Simulation summary

formula, system, functional, remark, result
low-density amorphous structure of InGaZnO4 at 5.24 grams per cubic centimetre, "O atom (bonded to 1 In, 1 Ga and 1 Zn; 2.00 Å from the defect) at an O vacancy holding two H (charge +2; as one H on metal and a hydroxyl; the missing O was bonded to 1 In, 1 Ga and 1 Zn; nearest metals Ga at 1.6 Å, Zn at 2.0 Å, Zn at 3.0 Å, In at 3.0 Å and In at 3.6 Å)", HSE06 on r2SCAN geometries, such values missed their lab check; a learned potential made the glass, ¹⁷O quadrupole coupling constant (C_Q) 4.11 MHz
amorphous In-Ga-Zn oxide (In:Ga:Zn = 3:1:1), "O atom (bonded to 3 In; to 4 In without the defect; 2.44 Å from the defect) at an O vacancy holding one H (charge -1; as H on metal; the missing O was bonded to 3 In and 1 Ga; nearest metals Ga at 1.4 Å, In at 2.0 Å, In at 2.5 Å, In at 3.6 Å and Ga at 3.9 Å)", r2SCAN, "such values missed their lab check; a learned potential made the glass; metals trap two of the electrons, and in HSE06 such forms are almost never as stable as charge +1", ¹⁷O quadrupole coupling constant (C_Q) 1.97 MHz; ηQ 0.38
glassy Ga2O3, "O atom (bonded to 3 Ga; 2.65 Å from the defect) at an O vacancy holding one H (charge -1; as H on metal; the missing O was bonded to 3 Ga; nearest metals Ga at 1.3 Å, Ga at 1.8 Å, Ga at 2.5 Å, Ga at 3.0 Å and Ga at 3.1 Å)", r2SCAN, "such values missed their lab check; a learned potential made the glass; metals trap two of the electrons, and in HSE06 such forms are almost never as stable as charge +1", ¹⁷O quadrupole coupling constant (C_Q) 4.99 MHz; ηQ 0.14
a-In–Ga–Zn–O with cation ratio In:Ga:Zn = 3:1:2, "O atom (bonded to 2 In and 1 Ga; 3.28 Å from the defect) at interstitial H (charge +1; as a hydroxyl; nearest metals Zn at 2.5 Å, In at 2.5 Å, Zn at 2.7 Å, In at 2.8 Å and Ga at 3.5 Å)", LAK on r2SCAN geometries, such values missed their lab check; a learned potential made the glass; includes a lasting rearrangement of the glass, ¹⁷O quadrupole coupling constant (C_Q) 5.05 MHz
a-In–Ga–Zn–O with cation ratio In:Ga:Zn = 1:3:2, "O atom (bonded to 1 In, 1 Ga and 1 Zn; 3.14 Å from the defect) at an O vacancy holding one H (charge +1; as H on metal; the missing O was bonded to 1 In and 2 Ga; nearest metals Ga at 1.9 Å, Ga at 1.9 Å, In at 2.7 Å, Zn at 3.4 Å and In at 3.5 Å)", HSE06 on r2SCAN geometries, such values missed their lab check; a learned potential made the glass, ¹⁷O quadrupole coupling constant (C_Q) 5.82 MHz
a-InGaO (In:Ga = 1:1), "O atom (bonded to 3 In and 1 Ga; 2.75 Å from the defect) at interstitial H (charge -1; as H on metal; nearest metals Ga at 1.7 Å, Ga at 2.2 Å, In at 2.3 Å, In at 2.9 Å and Ga at 3.1 Å)", r2SCAN, such values missed their lab check; a learned potential made the glass; usually not the lowest form at this charge; includes a lasting rearrangement of the glass, ¹⁷O quadrupole coupling constant (C_Q) -2.76 MHz; ηQ 0.13
a-In–Ga–Zn–O with cation ratio In:Ga:Zn = 10:1:1, "O atom (bonded to 4 In; 3.68 Å from the defect) at interstitial H (charge -1; as a hydroxyl; nearest metals In at 2.6 Å, Ga at 2.7 Å, In at 2.7 Å, In at 2.7 Å and In at 2.8 Å)", LAK on r2SCAN geometries, "such values missed their lab check; a learned potential made the glass; it may ionize in a larger cell; metals trap two of the electrons, and in HSE06 such forms are almost never as stable as charge +1", ¹⁷O quadrupole coupling constant (C_Q) 1.87 MHz
amorphous Ga-Zn oxide (Ga:Zn = 1:1), "O atom (bonded to 3 Ga at 1.85 to 2.01 Å), defect-free, quenched sample 2", r2SCAN, such values missed their lab check; a learned potential made the glass, ¹⁷O quadrupole coupling constant (C_Q) 6.07 MHz; ηQ 0.39